DFT results

Crystal	Space group	Case	Functional	Formation energy [eV per atom]
Zr6Ge2Si9P	P-1	-	r2SCAN meta-GGA	-0.66
ordered Mg0.25Zn0.75Te	I-42m	-	r2SCAN meta-GGA	-0.68
Nb2Si3As	Cmcm	-	r2SCAN meta-GGA	-0.52
La32Sb31	Pm-3m	ISPIN = 1	r2SCAN meta-GGA	-1.50
lithium nickel vanadate (LiNiVO4)	Imma	-	r²SCAN+U	-2.13
barium nickel tantalate (Ba3NiTa2O9)	P-3m1	-	r²SCAN+U	-3.14
CuTaWO6	P-42_1m	-	r²SCAN+U	-2.27
Fe3Pt5Al	C2	-	r2SCAN meta-GGA	-0.42
ordered Mg1.5Cd0.5RhCuSb2	Pm	-	r²SCAN+rVV10	-0.39
Zr4TaC5	I4/m	-	r2SCAN meta-GGA	-0.97
RbGaO2	I-42d	-	HSE06 hybrid DFT	-1.86
Ge2SiO6	P4_2/mnm	-	HSEsol	-2.17
ZnAlMoO4	R3m	-	r2SCAN meta-GGA	-2.34
InCrNbO7	P-1	-	r²SCAN+rVV10	-2.16
CaCu2SnSe4	I-4	-	r2SCAN meta-GGA	-0.72
Hf7Ti2Hg6	P-3c1	-	r2SCAN meta-GGA	-0.01
Rb4SeS3	P31m	-	r²SCAN+rVV10	-1.10
Sc15Hf6Hg4Cd2B36	C2/m	-	r2SCAN meta-GGA	-0.86
La5ON4	I4/m	-	DFT (PBEsol)	-1.74
Sr24B7N23	P4mm	-	r2SCAN meta-GGA	-1.04
Ta2Si3As	P21/m	-	r2SCAN meta-GGA	-0.47
Ag2HgSnTe4	P-42m	-	r²SCAN+rVV10	-0.13
Ir3Pd13Sb16	P2/m	-	r2SCAN meta-GGA	-0.39
zinc metaborate (ZnB2O4)	I-4	ISPIN = 1	r²SCAN+U	-2.40